LiCuHf₂Se₅ [Cmcm] by PBE (remark: doubtful) => hole mass (harmonic mean over directions) 0.403 m_e
zinc-blende AlN by PBE (remark: doubtful) => hole mass (harmonic mean over directions) 0.652 m_e
Ga₃Sc₂AlP₆ [P31m] by PBEsol (remark: doubtful) => hole mass (harmonic mean over directions) 0.369 m_e
ordered InSe₀.₇₅S₀.₂₅ [C2/m], two-dimensional crystal, number of layers: 2 by revPBE+D3 => hole mass (harmonic mean over directions) 3.431 m_e
YScTa₂O₈ [P2] by r2SCAN+D3(BJ)-ATM => hole mass (harmonic mean over directions) 2.458 m_e
Mg₂HgZnTe₄ [R3m] by RPBE => hole mass (harmonic mean over directions) 0.236 m_e
CsRbSnBr₄Cl₂ [I4̄m2] by rev-vdW-DF2 (remark: doubtful) => hole mass (harmonic mean over directions) 1.247 m_e
Cd5STe4 [Cm] by PBE => hole mass (harmonic mean over directions) 0.139 m_e
CdI₂ [R3m], two-dimensional crystal, 1L by r2SCAN+rVV10 => hole mass (harmonic mean over directions) 0.751 m_e
Si₃GeSn₂ [I4̄m2] by PW91 => hole mass (harmonic mean over directions) 0.088 m_e
Ag₅Cl₃IBr [Imm2] by PBEsol (remark: doubtful) => hole mass (harmonic mean over directions) 0.631 m_e
Ga₅SbP₃As [P1] by PBE => hole mass (harmonic mean over directions) 0.135 m_e, energy of mixing from Ga5P4As and Ga5Sb4As in the I-4 structure 22.38 meV/atom
NaLiH₄N₂ [Fdd2] by r²SCAN => hole mass (harmonic mean over directions) 1.419 m_e, highest zone-centre vibration of the computed cell 3489 cm⁻¹
ZnCd₄S₄Te [I4̄m2] by PBEsol => hole mass (harmonic mean over directions) 0.521 m_e, energy of mixing from Zn5S4Te and Cd5S4Te in the I-4m2 structure 9.124 meV/atom
Sn₄S₆TeSe [Cm] by PBE (remark: doubtful: the gap is so narrow that the bands may be inverted) => hole mass (harmonic mean over directions) 0.680 m_e
LaY₃Zr₄O₁₄ [R3̄m] by r²SCAN (remark: doubtful) => hole mass (harmonic mean over directions) 0.922 m_e